crystal & symmetry & method & theoretical band gap [eV] \\
\hline
LaHf2Cd3In6 & C2/m & HSE06 & 0.00 \\
Ba2SrCaS4 & P2/m & sX-LDA & 2.54 \\